DFT-PBE run on Cs₂Pb₂Br₃I₃ (Pmmm, no. 47) finished: mass density = 4.500 g/cm^3, ⟨dNN⟩ = 3.318 Å, lattice parameter a = 5.986 Å, lattice constant b = 6.241 Å, c = 12.85 Å, mean Pb-site bond distance (CN = 6) = 3.108 Å
DFT-PBEsol run on SnGe (P6₃/mmc, no. 194), 6 GPa finished: mass density = 7.387 g/cm^3, ⟨dNN⟩ = 2.799 Å, minimum nearest-neighbour distance for Sn = 2.799 Å
DFT-PBE run on Sr₂TiZrO₆ (P4/mmm, no. 123) finished: mass density = 5.107 g/cm^3, ⟨dNN⟩ = 2.165 Å, lattice parameter a = 5.720 Å, c = 4.078 Å, mean Zr-site bond distance (CN = 6) = 2.067 Å
DFT-PBEsol run on RbOs2O6 (Fd-3m), +1% biaxial strain in the (001) plane finished: mass density = 7.124 g/cm^3, ⟨dNN⟩ = 2.044 Å, d_min(Rb–first shell) = 3.120 Å, distance from Rb to its farthest first-shell neighbor = 3.176 Å, out-of-plane strain ε⊥ for the (001) orientation = -0.786 %
rev-vdW-DF2 run on PtSi₄C₄Sn (R3m, no. 160) finished: mass density = 6.360 g/cm^3, ⟨dNN⟩ = 1.975 Å, lattice parameter a = 3.093 Å, c = 44.83 Å, mean radius of the first coordination shell around the platinum site = 2.368 Å
r2SCAN+D3(BJ) run on TaReS2Te2 (P3m1) finished: mass density = 8.611 g/cm^3, ⟨dNN⟩ = 2.535 Å, lattice parameter a = 3.459 Å, c = 12.78 Å, mean Re-site bond distance (CN = 6) = 2.547 Å
DFT-PBE run on Co₃Ni₄Ag (P2/m, no. 10) finished: mass density = 9.150 g/cm^3, ⟨dNN⟩ = 2.476 Å, lattice parameter a = 4.386 Å, lattice constant b = 5.137 Å, c = 4.422 Å, angle between the a and c axes of the conventional cell = 108.9 °
PBE+D3(BJ) run on CdSnMgO₃ (P4mm, no. 99) finished: mass density = 5.945 g/cm^3, ⟨dNN⟩ = 2.126 Å, lattice parameter a = 3.964 Å, c = 10.79 Å, mean Mg-site bond distance (CN = 4) = 1.995 Å
DFT-PBEsol run on Ga2NSb (P-4m2) finished: mass density = 6.224 g/cm^3, ⟨dNN⟩ = 2.224 Å, lattice parameter a = 3.126 Å, c = 7.515 Å, mean N-site bond distance (CN = 4) = 1.962 Å
DFT-PBE run on BaSrTi2O6 (Fm-3m), +0.5% biaxial strain in the (110) plane finished: mass density = 5.411 g/cm^3, ⟨dNN⟩ = 2.162 Å, d_min(Sr–first shell) = 2.813 Å, distance from Sr to its farthest first-shell neighbor = 2.835 Å, out-of-plane strain ε⊥ for the (110) orientation = -0.288 %
DFT-PBEsol run on La₂Sc₂Si₃ (P6̄m2, no. 187) finished: mass density = 3.817 g/cm^3, ⟨dNN⟩ = 2.677 Å, lattice parameter a = 4.477 Å, c = 11.33 Å, mean radius of the first coordination shell around the scandium site = 2.759 Å
rev-vdW-DF2 run on PbWS2Te2 (P3m1) finished: mass density = 8.157 g/cm^3, ⟨dNN⟩ = 2.858 Å, lattice parameter a = 3.276 Å, c = 15.56 Å, mean Pb-site bond distance (CN = 12) = 3.429 Å